{"formula": "Rb2TeS", "sg": "P3", "case": "bismuth replacing tellurium (BiTe) (site 3 of 3), 1/9 substitution", "xc": "PBE", "energy of substitution [eV]": 1.65}